Relaxed structures from a DFT study of CO adsorbed on Rh(211) precovered with 9.4 CO per nm²

They can include metastable forms and reference structures, such as a clean host or a free molecule. Learned potentials proposed many of the starting structures, and made any amorphous part.

A slab (C11O11Rh72), relaxed in rev-vdW-DF2 with the first 36 atoms held:
94
Lattice="10.4379 0 0 -2.0876 10.227 0 0 0 25" pbc="T T F"
Rh 9.394 0.852 6
Rh 7.307 2.557 6
Rh 5.219 4.261 6
Rh 3.131 5.966 6
Rh 1.044 7.67 6
Rh -1.044 9.375 6
Rh 3.479 0 6.778
Rh 1.392 1.704 6.778
Rh -0.696 3.409 6.778
Rh 7.654 5.114 6.778
Rh 5.567 6.818 6.778
Rh 3.479 8.523 6.778
Rh 5.915 0.852 7.556
Rh 3.827 2.557 7.556
Rh 1.74 4.261 7.556
Rh -0.348 5.966 7.556
Rh 8.002 7.67 7.556
Rh 5.915 9.375 7.556
Rh 0 0 8.334
Rh 8.35 1.704 8.334
Rh 6.263 3.409 8.334
Rh 4.175 5.114 8.334
Rh 2.088 6.818 8.334
Rh 0 8.523 8.334
Rh 2.436 0.852 9.112
Rh 0.348 2.557 9.112
Rh 8.698 4.261 9.112
Rh 6.611 5.966 9.112
Rh 4.523 7.67 9.112
Rh 2.436 9.375 9.112
Rh 6.959 0 9.89
Rh 4.871 1.704 9.89
Rh 2.783 3.409 9.89
Rh 0.696 5.114 9.89
Rh -1.392 6.818 9.89
Rh 6.959 8.523 9.89
Rh 9.392 0.851 10.646
Rh 7.306 2.554 10.646
Rh 5.218 4.258 10.649
Rh 3.126 5.969 10.643
Rh 1.048 7.665 10.643
Rh -1.047 9.373 10.65
Rh 1.385 1.693 11.424
Rh 9.727 3.39 11.427
Rh 7.644 5.105 11.424
Rh 5.556 6.806 11.416
Rh 1.383 10.214 11.416
Rh 3.467 8.507 11.463
Rh 5.912 0.844 12.202
Rh 3.837 2.571 12.195
Rh 1.729 4.247 12.199
Rh -0.36 5.952 12.199
Rh 8.014 7.683 12.195
Rh 5.907 9.37 12.201
Rh 8.325 1.673 12.964
Rh 4.159 5.11 12.968
Rh 2.076 6.803 12.987
Rh 0 8.506 12.968
Rh 6.239 3.388 13.094
Rh 8.335 10.2 13.094
Rh 2.437 0.843 13.732
Rh 6.601 5.965 13.732
Rh 0.305 2.534 13.861
Rh 8.684 4.214 13.862
Rh 4.478 7.6 13.852
Rh 2.376 9.316 13.852
Rh 4.869 1.671 14.547
Rh 2.813 3.458 14.548
Rh -1.35 6.857 14.55
Rh 6.927 8.514 14.547
Rh 7.001 0.053 14.584
Rh 0.763 5.195 14.576
C 0.73 0.751 14.892
C 6.852 4.273 14.892
C 9.528 3.147 15.367
C 4.394 7.1 15.635
C 1.899 9.127 15.634
O 0.692 0.431 16.032
C 6.184 1.208 16.037
C 3.593 2.303 16.008
O 6.547 4.171 16.032
C 2.107 4.63 16.02
C -0.065 6.391 16.024
C 7.801 7.393 16.009
C 6.212 9.714 16.035
O 9.346 2.923 16.5
O 4.363 6.842 16.755
O 1.649 9.041 16.753
O 3.372 2.025 17.119
O 2.313 4.845 17.146
O 7.573 7.123 17.12
O 6.323 1.459 17.164
O 0.099 6.627 17.152
O 6.434 9.904 17.161

A slab (C11O11Rh72), relaxed in rev-vdW-DF2 with the first 36 atoms held:
94
Lattice="10.4379 0 0 -2.0876 10.227 0 0 0 25" pbc="T T F"
Rh 9.394 0.852 6
Rh 7.307 2.557 6
Rh 5.219 4.261 6
Rh 3.131 5.966 6
Rh 1.044 7.67 6
Rh -1.044 9.375 6
Rh 3.479 0 6.778
Rh 1.392 1.704 6.778
Rh -0.696 3.409 6.778
Rh 7.654 5.114 6.778
Rh 5.567 6.818 6.778
Rh 3.479 8.523 6.778
Rh 5.915 0.852 7.556
Rh 3.827 2.557 7.556
Rh 1.74 4.261 7.556
Rh -0.348 5.966 7.556
Rh 8.002 7.67 7.556
Rh 5.915 9.375 7.556
Rh 0 0 8.334
Rh 8.35 1.704 8.334
Rh 6.263 3.409 8.334
Rh 4.175 5.114 8.334
Rh 2.088 6.818 8.334
Rh 0 8.523 8.334
Rh 2.436 0.852 9.112
Rh 0.348 2.557 9.112
Rh 8.698 4.261 9.112
Rh 6.611 5.966 9.112
Rh 4.523 7.67 9.112
Rh 2.436 9.375 9.112
Rh 6.959 0 9.89
Rh 4.871 1.704 9.89
Rh 2.783 3.409 9.89
Rh 0.696 5.114 9.89
Rh -1.392 6.818 9.89
Rh 6.959 8.523 9.89
Rh 9.393 0.855 10.644
Rh 5.218 4.253 10.642
Rh 1.043 7.667 10.648
Rh -1.046 9.374 10.634
Rh 7.309 2.561 10.651
Rh 3.128 5.966 10.651
Rh 1.38 1.696 11.425
Rh 5.552 6.804 11.417
Rh 3.472 8.509 11.426
Rh 1.38 10.214 11.426
Rh 9.737 3.398 11.459
Rh 7.637 5.104 11.462
Rh 5.912 0.839 12.203
Rh 3.819 2.555 12.188
Rh 1.73 4.263 12.212
Rh -0.348 5.954 12.212
Rh 8.003 7.66 12.182
Rh 5.912 9.384 12.191
Rh 8.342 1.688 12.976
Rh 6.248 3.402 12.983
Rh 4.171 5.097 12.974
Rh -0.03 8.507 12.969
Rh -2.081 10.208 12.968
Rh 2.063 6.782 13.109
Rh 4.514 7.668 13.738
Rh 2.436 0.81 13.777
Rh 0.322 2.472 13.845
Rh 6.56 5.943 13.836
Rh 2.395 9.347 13.849
Rh 8.638 4.196 13.868
Rh 7.003 8.562 14.517
Rh 7 0.052 14.575
Rh 4.924 1.777 14.552
Rh 2.821 3.452 14.552
Rh 0.674 5.095 14.588
Rh -1.346 6.876 14.554
C 2.807 7.592 14.909
C 1.173 10.037 15.322
C 0.156 1.779 15.558
C 8.235 3.79 15.625
C 6.064 6.018 15.629
C 4.305 3.16 15.902
C 8.506 8.336 15.853
C 5.88 9.297 16.045
C 6.117 1.063 16.064
C 1.809 4.303 16.083
C -0.191 6.205 16.069
O 2.724 7.289 16.052
O 0.987 9.882 16.468
O 0.032 1.414 16.642
O 8.011 3.566 16.731
O 5.816 6.061 16.752
O 4.623 3.56 16.949
O -1.606 8.786 16.876
O 6.147 1.162 17.225
O 1.804 4.246 17.247
O -0.122 6.327 17.225
O 5.818 9.109 17.194

A slab (C11O11Rh72), relaxed in rev-vdW-DF2 with the first 36 atoms held:
94
Lattice="10.4379 0 0 -2.0876 10.227 0 0 0 25" pbc="T T F"
Rh 9.394 0.852 6
Rh 7.307 2.557 6
Rh 5.219 4.261 6
Rh 3.131 5.966 6
Rh 1.044 7.67 6
Rh -1.044 9.375 6
Rh 3.479 0 6.778
Rh 1.392 1.704 6.778
Rh -0.696 3.409 6.778
Rh 7.654 5.114 6.778
Rh 5.567 6.818 6.778
Rh 3.479 8.523 6.778
Rh 5.915 0.852 7.556
Rh 3.827 2.557 7.556
Rh 1.74 4.261 7.556
Rh -0.348 5.966 7.556
Rh 8.002 7.67 7.556
Rh 5.915 9.375 7.556
Rh 0 0 8.334
Rh 8.35 1.704 8.334
Rh 6.263 3.409 8.334
Rh 4.175 5.114 8.334
Rh 2.088 6.818 8.334
Rh 0 8.523 8.334
Rh 2.436 0.852 9.112
Rh 0.348 2.557 9.112
Rh 8.698 4.261 9.112
Rh 6.611 5.966 9.112
Rh 4.523 7.67 9.112
Rh 2.436 9.375 9.112
Rh 6.959 0 9.89
Rh 4.871 1.704 9.89
Rh 2.783 3.409 9.89
Rh 0.696 5.114 9.89
Rh -1.392 6.818 9.89
Rh 6.959 8.523 9.89
Rh 9.386 0.84 10.647
Rh 3.125 5.961 10.648
Rh 1.043 7.671 10.628
Rh -1.046 9.365 10.639
Rh 7.306 2.555 10.65
Rh 5.21 4.249 10.655
Rh 1.38 1.681 11.406
Rh 9.729 3.396 11.408
Rh 7.643 5.102 11.42
Rh 5.555 6.807 11.415
Rh 3.466 8.513 11.417
Rh 1.391 10.214 11.427
Rh 5.925 0.848 12.205
Rh 3.835 2.563 12.204
Rh 1.742 4.272 12.195
Rh -0.351 5.952 12.191
Rh 8 7.664 12.198
Rh 5.923 9.378 12.208
Rh 2.052 6.817 12.964
Rh 0.002 8.515 12.97
Rh 8.352 1.665 13.079
Rh 6.238 3.371 13.059
Rh 4.131 5.096 13.07
Rh -2.05 10.216 13.094
Rh 2.439 0.845 13.702
Rh 0.374 2.554 13.728
Rh 4.488 7.668 13.731
Rh 8.691 4.226 13.825
Rh 6.571 5.942 13.824
Rh 2.375 9.295 13.855
Rh -1.352 6.811 14.524
Rh 4.856 1.655 14.553
Rh 2.739 3.365 14.577
Rh 0.745 5.164 14.574
Rh 6.965 8.517 14.624
Rh 4.832 10.215 14.581
C 9.132 2.462 14.879
C 6.912 4.215 14.901
C 4.645 5.988 14.861
C -1.965 9.824 15.053
C 2.159 8.87 15.645
C 3.467 2.09 15.974
O 9.025 2.165 16.021
O 6.679 3.959 16.031
O 4.411 5.812 16.009
C -0.06 6.376 16.006
C 7.68 7.12 15.959
O -1.368 10.15 16.011
C 6.111 1.127 16.066
C 1.781 4.316 16.1
C 5.667 9.127 16.081
O 2.082 8.663 16.772
O 3.208 1.715 17.049
O 7.457 6.75 17.042
O 0.097 6.662 17.124
O 6.238 1.314 17.206
O 5.462 8.912 17.207
O 1.792 4.317 17.263

A slab (C11O11Rh72), relaxed in rev-vdW-DF2 with the first 36 atoms held:
94
Lattice="10.4379 0 0 -2.0876 10.227 0 0 0 25" pbc="T T F"
Rh 9.394 0.852 6
Rh 7.307 2.557 6
Rh 5.219 4.261 6
Rh 3.131 5.966 6
Rh 1.044 7.67 6
Rh -1.044 9.375 6
Rh 3.479 0 6.778
Rh 1.392 1.704 6.778
Rh -0.696 3.409 6.778
Rh 7.654 5.114 6.778
Rh 5.567 6.818 6.778
Rh 3.479 8.523 6.778
Rh 5.915 0.852 7.556
Rh 3.827 2.557 7.556
Rh 1.74 4.261 7.556
Rh -0.348 5.966 7.556
Rh 8.002 7.67 7.556
Rh 5.915 9.375 7.556
Rh 0 0 8.334
Rh 8.35 1.704 8.334
Rh 6.263 3.409 8.334
Rh 4.175 5.114 8.334
Rh 2.088 6.818 8.334
Rh 0 8.523 8.334
Rh 2.436 0.852 9.112
Rh 0.348 2.557 9.112
Rh 8.698 4.261 9.112
Rh 6.611 5.966 9.112
Rh 4.523 7.67 9.112
Rh 2.436 9.375 9.112
Rh 6.959 0 9.89
Rh 4.871 1.704 9.89
Rh 2.783 3.409 9.89
Rh 0.696 5.114 9.89
Rh -1.392 6.818 9.89
Rh 6.959 8.523 9.89
Rh 9.392 0.851 10.64
Rh 7.307 2.564 10.646
Rh 5.221 4.257 10.645
Rh -1.045 9.372 10.634
Rh 3.125 5.962 10.654
Rh 1.043 7.672 10.65
Rh 1.383 1.69 11.431
Rh 9.73 3.404 11.43
Rh 5.555 6.803 11.417
Rh 3.471 8.512 11.428
Rh 1.375 10.213 11.436
Rh 7.64 5.105 11.469
Rh 5.907 0.846 12.197
Rh 3.817 2.546 12.19
Rh 1.74 4.265 12.204
Rh -0.345 5.953 12.213
Rh 8.002 7.663 12.19
Rh 5.912 9.381 12.191
Rh 8.349 1.688 12.971
Rh 6.252 3.4 12.983
Rh 4.18 5.102 12.982
Rh -0.036 8.502 12.965
Rh 8.336 10.204 12.973
Rh 2.067 6.785 13.103
Rh 4.525 7.672 13.735
Rh 0.342 2.501 13.751
Rh 6.561 5.943 13.85
Rh 2.385 9.35 13.848
Rh 2.385 0.797 13.921
Rh 8.655 4.179 13.859
Rh 4.925 1.773 14.542
Rh -1.359 6.854 14.547
Rh 7.011 0.046 14.554
Rh 2.852 3.48 14.559
Rh 0.679 5.087 14.591
Rh 7.015 8.591 14.556
C 2.823 7.568 14.894
C 1.033 1.451 15.308
C 1.145 9.889 15.362
C 8.358 3.543 15.575
C 6.133 6.017 15.659
C 4.354 3.162 15.896
C 8.505 8.246 15.904
O 2.737 7.262 16.037
C 6.295 9.885 15.969
C 5.94 0.869 16.056
C 1.873 4.378 16.088
C -0.315 6.04 16.082
O 0.773 1.32 16.442
O 1.014 9.642 16.496
O 8.178 3.182 16.652
O 5.922 6.072 16.789
O 4.706 3.546 16.938
O -1.599 8.619 16.954
O 6.547 10.218 17.056
O 5.837 0.787 17.214
O -0.373 6.037 17.246
O 1.918 4.378 17.251

A slab (C11O11Rh72), relaxed in rev-vdW-DF2 with the first 36 atoms held:
94
Lattice="10.4379 0 0 -2.0876 10.227 0 0 0 25" pbc="T T F"
Rh 9.394 0.852 6
Rh 7.307 2.557 6
Rh 5.219 4.261 6
Rh 3.131 5.966 6
Rh 1.044 7.67 6
Rh -1.044 9.375 6
Rh 3.479 0 6.778
Rh 1.392 1.704 6.778
Rh -0.696 3.409 6.778
Rh 7.654 5.114 6.778
Rh 5.567 6.818 6.778
Rh 3.479 8.523 6.778
Rh 5.915 0.852 7.556
Rh 3.827 2.557 7.556
Rh 1.74 4.261 7.556
Rh -0.348 5.966 7.556
Rh 8.002 7.67 7.556
Rh 5.915 9.375 7.556
Rh 0 0 8.334
Rh 8.35 1.704 8.334
Rh 6.263 3.409 8.334
Rh 4.175 5.114 8.334
Rh 2.088 6.818 8.334
Rh 0 8.523 8.334
Rh 2.436 0.852 9.112
Rh 0.348 2.557 9.112
Rh 8.698 4.261 9.112
Rh 6.611 5.966 9.112
Rh 4.523 7.67 9.112
Rh 2.436 9.375 9.112
Rh 6.959 0 9.89
Rh 4.871 1.704 9.89
Rh 2.783 3.409 9.89
Rh 0.696 5.114 9.89
Rh -1.392 6.818 9.89
Rh 6.959 8.523 9.89
Rh 9.392 0.852 10.64
Rh 7.307 2.564 10.646
Rh 5.221 4.257 10.645
Rh -1.045 9.372 10.634
Rh 3.125 5.961 10.654
Rh 1.043 7.672 10.651
Rh 1.383 1.69 11.432
Rh 9.731 3.404 11.43
Rh 5.555 6.803 11.416
Rh 3.471 8.512 11.428
Rh 1.375 10.213 11.435
Rh 7.64 5.105 11.47
Rh 5.908 0.847 12.196
Rh 3.817 2.546 12.19
Rh 1.74 4.265 12.205
Rh -0.345 5.954 12.214
Rh 8.002 7.663 12.19
Rh 5.913 9.381 12.19
Rh 8.35 1.689 12.971
Rh 6.253 3.4 12.983
Rh 4.181 5.102 12.982
Rh -0.036 8.502 12.966
Rh 8.337 10.205 12.972
Rh 2.068 6.785 13.103
Rh 4.526 7.673 13.734
Rh 0.343 2.501 13.753
Rh 6.561 5.944 13.849
Rh 2.385 9.35 13.847
Rh 2.386 0.798 13.92
Rh 8.656 4.179 13.859
Rh 4.925 1.772 14.543
Rh -1.36 6.855 14.549
Rh 7.01 0.045 14.55
Rh 2.853 3.482 14.561
Rh 0.681 5.089 14.591
Rh 7.017 8.595 14.557
C 2.824 7.572 14.894
C 1.053 1.472 15.317
C 1.143 9.887 15.36
C 8.354 3.55 15.576
C 6.13 6.022 15.658
C 4.359 3.162 15.896
C 8.501 8.243 15.908
C 6.322 9.926 15.948
O 2.741 7.267 16.037
C 5.941 0.866 16.055
C 1.887 4.398 16.088
C -0.318 6.037 16.083
O 0.806 1.348 16.454
O 1.01 9.637 16.494
O 8.169 3.193 16.654
O 5.918 6.08 16.788
O 4.712 3.546 16.938
O 8.68 0.067 17.02
O -1.608 8.613 16.961
O 5.842 0.78 17.213
O 1.942 4.413 17.25
O -0.377 6.03 17.247
